Compound; Symmetry; Case; Functional; Remark; Result
oxygen vacancy in amorphous In–Ga–Zn–O (In:Ga:Zn = 4:2:3); -; sample #2, 168 atoms; DD-PBE0; "a learned potential made the glass; not checked against measurements"; Em (long-range, from the deepest site), q = +2 1.35 eV
gas-phase dissociation GaCl(NEt2)⁺ → GaCl + NEt2⁺ (rearranged); -; -; ωB97M-V//ωB97X-D3(BJ); "not checked against measurements; the ion is at best metastable"; ΔE_diss(0 K) -0.87 eV
H-precovered GaN(0001), reaction site excepted; -; "reaction NH3(g) + CH3* → NH2* + CH4(g) (exchange with a surface group; the molecule's H atom bonds to the surface group's C atom, and the rest of the molecule stays on the surface) at a surface In atom next to Ga, fractional H surface coverage 0.75, Ga-H at a neighbouring site, slab supercell with 1.05 nm² surface area per side"; transition-state theory on RPBE//r2SCAN+rVV10; not checked against measurements; "decadic logarithm of the rate per available site in 1/s, from the gas phase over the barrier, at 1 Torr and 700 °C -0.4; decadic logarithm of the rate per available site in 1/s, from the gas phase over the barrier, at 1 Torr and 900 °C 0.1; decadic logarithm of the rate per available site in 1/s, from the gas phase over the barrier, at 1 Torr and 1100 °C 0.4; log10 k_ads→TS (k in s⁻¹) at 700 °C 5.9; log10 k_ads→TS (k in s⁻¹) at 900 °C 7.1; log10 k_ads→TS (k in s⁻¹) at 1100 °C 8.0"
H + Lu system (two neutral atoms in free space); -; different orbitals for different spins, lowest state found; scalar-relativistic ωB97M-V; unlike r2SCAN's; number of spin-up minus spin-down electrons with the atoms 0.5 Å apart 0.00
B + Fe system (two neutral atoms in free space); -; zero of energy at infinitely separated atoms, lowest electronic state obtained; scalar-relativistic CCSD(T); not checked against measurements; "two-body interaction energy at 0.1 Å separation 9350.3 eV; two-body interaction energy at 0.125 Å separation 6534.9 eV; two-body interaction energy at 0.15 Å separation 4781.4 eV; two-body interaction energy at 0.2 Å separation 2758.6 eV; two-body interaction energy at 0.25 Å separation 1699.2 eV; two-body interaction energy at 0.3 Å separation 1106.4 eV"
the gas-phase reaction GeMe3(OiPr) → GeMe2(OiPr) + Me; -; -; a collision-limit estimate on PBE0-D3(BJ); not checked against measurements; "log10(k∞,max/s⁻¹) at 200 °C -17.1; log10(k∞,max/s⁻¹) at 300 °C -10.9; log10(k∞,max/s⁻¹) at 400 °C -6.5"
Mg + Pb system (two neutral atoms in free space); -; zero of energy at infinitely separated atoms, lowest electronic state obtained; scalar-relativistic Hartree-Fock; not checked against measurements; "two-body interaction energy at 0.6 Å separation 834.1 eV; two-body interaction energy at 0.7 Å separation 503.1 eV; two-body interaction energy at 0.8 Å separation 319.7 eV; two-body interaction energy at 0.9 Å separation 207.0 eV"
amorphous InGaZnO_x (In/Ga/Zn molar ratio 1/2/1); -; In atom (bonded to 6 O at 2.05 to 2.39 Å), pristine, quenched model 3; r²SCAN; "such values missed their lab check, which had only other elements; a learned potential made the glass"; "¹¹⁵In C_Q -290 MHz; EFG tensor asymmetry 0.50"
initially clean Cu(111) after adsorption of 18.2 Cl atoms per nm²; -; cell area 0.66 nm²; r2SCAN+rVV10; "a rebuilt layer, which a real surface needn't reach; r2SCAN+rVV10's magnetism here may be an artefact"; "mean Bader charge before the modification, lifted surface Cu bonded to 3 Cl of the added atoms -0.03 e; mean Bader charge on the modified surface, lifted Cu bonded to 3 added Cl 0.67 e; pre-modification mean bond distance of intact back bonds to Cu for lifted surface Cu coordinated by 3 added Cl 2.517 Å; final (post-modification) average length of the surviving Cu–Cu back bonds of a lifted surface Cu that has gained 3 Cl from the added atoms 2.757 Å"
the gas-phase reaction Pb(OiPr)2 → PbH(OiPr) + Me2CO; -; -; PBE0-D3(BJ); not checked against measurements; "reaction enthalpy ΔHr at T = 298 K 112.2 kJ mol⁻¹; ΔS_rxn at 298 K and 1 bar 180 J/(mol K)"
baddeleyite-type HfO₂; -; hafnium-site ruthenium (RuHf), charge 0, spin 1, about C1 symmetry, nucleus: Ru with 6 O at 1.92 to 2.19 Å, part of the defect and with the most spin; DD-PBE0 on HSE06 geometries; not checked against measurements; ¹⁰¹Ru nuclear quadrupole coupling constant e²qQ/h -231 MHz
low-density amorphous structure of InGaZnO₄ at 4.75 grams per cubic centimetre; -; "O atom (bonded to 1 In and 2 Ga; 2.14 Å from the defect) at interstitial H (charge +1; as a hydroxyl; nearest metals Zn at 2.4 Å, In at 2.5 Å, Zn at 2.6 Å, Ga at 3.3 Å and Ga at 3.7 Å)"; r²SCAN; "such values missed their lab check; a learned potential made the glass"; "¹⁷O C_Q 3.95 MHz; EFG tensor asymmetry 0.83"
As dangling bond (backed by one As, one Ga and one In) with S in place of the As near the interface of Al2O3 on As-terminated In0.5Ga0.5As(001); -; at a depth of 0.9 Å in In₀.₅Ga₀.₅As, measured from interface 1 between its upper As-terminated (001) face and Al₂O₃; HSE; one site in one model; "spin-only total magnetic moment of the supercell, charge state -2 0.00 μB; nearest-neighbor distance of the S atom, to Ga, charge state -2 2.278 Å; IAO charge on the sulfur atom (q = -2) -0.44 e"
gaseous silicon dichloride (SiCl2); -; "Cl atom (bonded to Si; one of 2 alike), molecule in vacuo"; r2SCAN on r2SCAN+rVV10 geometries; -; "initial-state Bader charge of Cl (no core hole) -0.73 e; net Bader charge of the core-ionized chlorine atom, core-hole charge included 0.03 e"
Σ3 (11-1)/(-1-15)[1-10] asymmetric tilt grain boundary in fluorite NiSi2; -; -; r²SCAN; not checked against measurements; "GB energy 0.594 J/m²; excess volume per unit area 0.10 Å"
the gas-phase ligand exchange Ir(EtCp)(chd) + AlCl3 → Ir(chd)Cl + Al(EtCp)Cl2; -; chd: 1,3-cyclohexadiene; PW6B95-D3(BJ)//ωB97X-D3(BJ); not checked against measurements; enthalpy change of the reaction at 298 K 140.4 kJ mol⁻¹
CNH adsorbed on Si-terminated NbSi2(10-12); -; -; rev-vdW-DF2; -; "closest C(ads)–Si(surf) contact 1.86 Å; closest C(ads)–Nb(surf) contact 2.29 Å; closest N(ads)–Si(surf) contact 1.86 Å; closest N(ads)–Nb(surf) contact 2.35 Å; intra-adsorbate C–N bond length 1.40 Å; intra-adsorbate N–H bond length 1.03 Å"
gas-phase dissociation Mg(OEt)2⁺ → Mg(OEt) + OEt⁺ (rearranged); -; -; ωB97M-V//ωB97X-D3(BJ); not checked against measurements; ΔE_diss(0 K) 1.34 eV
thermal ALD cycle MoCl₄/purge/HI/purge/H₂/purge for Mo growth on Mo(110); -; doses: 10 Pa for 2 s then 100 Pa for 10 s then 100 Pa for 10 s, with 5 s purges; a mean-field microkinetic model on optB88-vdW//rev-vdW-DF2 (worse than guessing on published processes); this model missed its lab check; "minimum temperature of the ALD window, scanned from 50 to 400 °C 175 °C; upper temperature limit of the ALD window (scanned from 50 to 400 °C) 400 °C"
GaAs; -; oxygen–vacancy complex (OAs–VGa), charge -1, spin 1/2, about Cs symmetry, nucleus: Ga with 4 As at 2.44 to 2.47 Å, 2.44 Å from the atom with the most spin, mean of 2 alike; r2SCAN on HSE06 geometries; -; ∫(ρ↑ − ρ↓) dV over the atom's Voronoi cell 0.006 electrons
NH₂⁻ + GeCl₂ fragmentation channel in DEA to gaseous GeCl₂(NH₂); -; -; CCSD(T)//ωB97X-D3(BJ); not checked against measurements; thermochemical onset at 0 K 0.90 eV
OH-terminated amorphous Al₂O₃ (7.2 OH nm⁻²); -; "bis(ethylbenzene)molybdenum adsorbed on a full inhibitor layer of bis(dimethylamino)dimethylsilane (bound by SiMe2(NMe2)2 + H* → SiC4H12N* + C2H7N; 1.8 per nm²), supercell area of 1.11 nm²"; HSE06-D3(BJ)//r2SCAN+rVV10; "not checked against measurements; crowded by its periodic images; one patch of a glass that a learned potential made; the slab has a lower form"; molecular ΔE_ads (negative for binding) -0.88 eV
single Ni-for-Rh substitution 0.5 Å deep in Si-terminated RhSi(011) (MnP prototype); -; c > a > b cell setting; rev-vdW-DF2; this method missed its lab check on pure metals; "substitution energy relative to bulk Rh and ferromagnetic bulk Ni 0.45 eV; segregation energy E_seg with respect to the same type of site at a depth of 3.3 Å (negative if this site is favoured) -0.15 eV"
MgNiGe; Pnma; -; GGA-PBEsol; not checked against measurements; "ballistic conductance per unit area across the (111) plane 0.585 ×10¹⁵ S/m²; ⟨G/A⟩ in the ballistic limit, averaged over all plane normals 0.533 ×10¹⁵ S/m²"